First-principles data

amorphous multicomponent oxide with In, Ga and Zn cations in a mole ratio of 10:1:1, In atom (bonded to 5 O at 2.06 to 2.31 Å), pristine, quenched model 7; LAK on r2SCAN geometries (remark: such values missed their lab check, which had only other elements; a learned potential made the glass; the sign means little, as η is near 1); C_Q (e²qQ/h) of ¹¹⁵In 132 MHz
In-Ga-O in the amorphous phase (In:Ga at. ratio 1:2), In atom (bonded to 5 O; 3.99 Å from the defect) at an O vacancy (charge +2; the missing O was bonded to 2 Ga; nearest metals Ga at 1.9 Å, Ga at 2.7 Å, Ga at 2.8 Å, In at 2.8 Å and Ga at 3.1 Å); r²SCAN (remark: such values missed their lab check, which had only other elements; a learned potential made the glass); C_Q (e²qQ/h) of ¹¹⁵In -236 MHz; quadrupole asymmetry parameter η 0.47
In-Zn-O in the amorphous phase (In:Zn at. ratio 5:1), In atom (bonded to 5 O and 1 H; to 5 O without the defect; 2.00 Å from the defect) at an O vacancy holding two H (charge 0; as two H on metals; the missing O was bonded to 3 In; nearest metals In at 2.0 Å, In at 2.3 Å, In at 2.5 Å, Zn at 2.9 Å and In at 3.4 Å); LAK on r2SCAN geometries (remark: such values missed their lab check, which had only other elements; a learned potential made the glass; the sign means little, as η is near 1); C_Q (e²qQ/h) of ¹¹⁵In -43 MHz
In-Ga-O in the amorphous phase (In:Ga at. ratio 2:1), In atom (bonded to 6 O; 2.96 Å from the defect) at an O vacancy holding two H (charge 0; as two H on metals; the missing O was bonded to 1 In and 2 Ga; nearest metals Ga at 1.9 Å, Ga at 2.0 Å, In at 2.5 Å, In at 3.1 Å and In at 3.3 Å); LAK on r2SCAN geometries (remark: such values missed their lab check, which had only other elements; a learned potential made the glass); C_Q (e²qQ/h) of ¹¹⁵In 186 MHz
amorphous multicomponent oxide with In, Ga and Zn cations in a mole ratio of 2:1:3, In atom (bonded to 6 O at 2.13 to 2.36 Å), pristine, quenched model 3; r2SCAN with semicore states (remark: such values missed their lab check, which had only other elements; a learned potential made the glass; the sign means little, as η is near 1); C_Q (e²qQ/h) of ¹¹⁵In -123 MHz
amorphous multicomponent oxide with In, Ga and Zn cations in a mole ratio of 3:2:1, In atom (neighbours O at 2.05, 2.11, 2.11, 2.13 and 2.28 Å; nearest metal Ga at 2.84 Å; 2.27 Å from the defect) at an O vacancy (charge +2; the missing O was bonded to 1 In, 2 Ga and 1 Zn; nearest metals In at 2.3 Å, Ga at 2.3 Å, Ga at 2.4 Å, Zn at 2.9 Å and Ga at 3.0 Å); LAK on r2SCAN geometries (remark: such values missed their lab check, which had only other elements; a learned potential made the glass); C_Q (e²qQ/h) of ¹¹⁵In 282 MHz; quadrupole asymmetry parameter η 0.36
amorphous multicomponent oxide with In, Ga and Zn cations in a mole ratio of 4:1:1, In atom (bonded to 6 O; 2.60 Å from the defect) at interstitial H (charge +1; as a hydroxyl; nearest metals In at 2.5 Å, In at 2.6 Å, In at 2.6 Å, In at 2.7 Å and Ga at 2.8 Å); HSE06 on r2SCAN geometries (remark: such values missed their lab check, which had only other elements; a learned potential made the glass); C_Q (e²qQ/h) of ¹¹⁵In -75 MHz
amorphous InGaZnO4 (cooled at 3 K/ps), In atom (bonded to 6 O; 2.72 Å from the defect) at interstitial H (charge -1; as a hydroxyl; nearest metals Zn at 2.5 Å, In at 2.6 Å, In at 2.7 Å, In at 2.7 Å and In at 2.7 Å); HSE06 on r2SCAN geometries (remark: such values missed their lab check, which had only other elements; a learned potential made the glass; metals trap two of the electrons, and in HSE06 such forms are almost never as stable as charge +1; includes a lasting rearrangement of the glass); C_Q (e²qQ/h) of ¹¹⁵In -144 MHz
amorphous In-Ga-Zn oxide (In:Ga:Zn = 1:1:2), In atom (bonded to 6 O; 3.40 Å from the defect) at interstitial H (charge -1; as a hydroxyl; nearest metals Zn at 2.4 Å, In at 2.6 Å, In at 2.7 Å, Ga at 2.9 Å and Zn at 2.9 Å); HSE06 on r2SCAN geometries (remark: such values missed their lab check, which had only other elements; a learned potential made the glass; it may ionize in a larger cell; metals trap two of the electrons, and in HSE06 such forms are almost never as stable as charge +1; includes a lasting rearrangement of the glass; the sign means little, as η is near 1); C_Q (e²qQ/h) of ¹¹⁵In 227 MHz
amorphous multicomponent oxide with In, Ga and Zn cations in a mole ratio of 2:1:1, In atom (with a share of the trapped electrons; neighbours O at 2.20, 2.20, 2.25, 2.29 and 2.37 Å; nearest metal In at 2.78 Å; 3.38 Å from the defect) at interstitial H (charge -1; as a hydroxyl; nearest metals In at 2.4 Å, Ga at 2.5 Å, In at 2.8 Å, In at 2.8 Å and In at 3.2 Å); HSE06 on r2SCAN geometries (remark: such values missed their lab check, which had only other elements; a learned potential made the glass; it may ionize in a larger cell; metals trap two of the electrons, and in HSE06 such forms are almost never as stable as charge +1; includes a lasting rearrangement of the glass); C_Q (e²qQ/h) of ¹¹⁵In -331 MHz; quadrupole asymmetry parameter η 0.53
amorphous multicomponent oxide with In, Ga and Zn cations in a mole ratio of 3:1:2, In atom (bonded to 6 O; 3.50 Å from the defect) at interstitial H (charge -1; as a hydroxyl; nearest metals Ga at 2.4 Å, Ga at 2.5 Å, In at 2.6 Å, In at 2.7 Å and Zn at 3.2 Å); r²SCAN (remark: such values missed their lab check, which had only other elements; a learned potential made the glass; it may ionize in a larger cell; metals trap two of the electrons, and in HSE06 such forms are almost never as stable as charge +1); C_Q (e²qQ/h) of ¹¹⁵In -287 MHz; quadrupole asymmetry parameter η 0.13
amorphous In-Ga oxide (In:Ga = 3:1), In atom (bonded to 5 O; 3.35 Å from the defect) at interstitial H (charge +1; as a hydroxyl; nearest metals In at 2.5 Å, In at 2.7 Å, In at 2.9 Å, In at 3.2 Å and In at 3.3 Å); r²SCAN (remark: such values missed their lab check, which had only other elements; a learned potential made the glass); C_Q (e²qQ/h) of ¹¹⁵In 214 MHz; quadrupole asymmetry parameter η 0.34
amorphous In2O3, In atom (bonded to 6 O; 3.56 Å from the defect) at an O vacancy with one H 2.8 Å away (charge -1; as H on metal; the missing O was bonded to 4 In; the metals nearest to the vacant site are In at 1.8 Å, In at 2.1 Å, In at 2.1 Å, In at 2.6 Å and In at 3.7 Å); HSE06 on r2SCAN geometries (remark: such values missed their lab check, which had only other elements; a learned potential made the glass; it may ionize in a larger cell; metals trap two of the electrons, and in HSE06 such forms are almost never as stable as charge +1; the sign means little, as η is near 1); C_Q (e²qQ/h) of ¹¹⁵In 138 MHz
amorphous In-Zn oxide (In:Zn = 1:1), In atom (bonded to 6 O; 3.66 Å from the defect) at an O vacancy holding one H (charge -1; as H on metal; the missing O was bonded to 1 In and 2 Zn; nearest metals Zn at 1.7 Å, In at 1.9 Å, Zn at 2.0 Å, Zn at 3.1 Å and Zn at 3.4 Å); r²SCAN (remark: such values missed their lab check, which had only other elements; a learned potential made the glass; it may ionize in a larger cell; metals trap two of the electrons, and in HSE06 such forms are almost never as stable as charge +1); C_Q (e²qQ/h) of ¹¹⁵In -216 MHz; quadrupole asymmetry parameter η 0.83
In-Zn-O in the amorphous phase (In:Zn at. ratio 2:1), In atom (bonded to 6 O; 3.85 Å from the defect) at interstitial H (charge -1; as a hydroxyl; nearest metals In at 2.2 Å, In at 2.5 Å, Zn at 2.5 Å, In at 2.9 Å and Zn at 3.2 Å); r²SCAN (remark: such values missed their lab check, which had only other elements; a learned potential made the glass; it may ionize in a larger cell; metals trap two of the electrons, and in HSE06 such forms are almost never as stable as charge +1); C_Q (e²qQ/h) of ¹¹⁵In 44 MHz; quadrupole asymmetry parameter η 0.48
amorphous In-Ga-Zn oxide (In:Ga:Zn = 2:3:1), In atom (bonded to 6 O; 3.33 Å from the defect) at interstitial H (charge -1; as H on metal; nearest metals Ga at 1.6 Å, In at 1.9 Å, Ga at 2.9 Å, In at 3.3 Å and Ga at 3.4 Å); HSE06 on r2SCAN geometries (remark: such values missed their lab check, which had only other elements; a learned potential made the glass; usually not the lowest form at this charge; includes a lasting rearrangement of the glass); C_Q (e²qQ/h) of ¹¹⁵In 91 MHz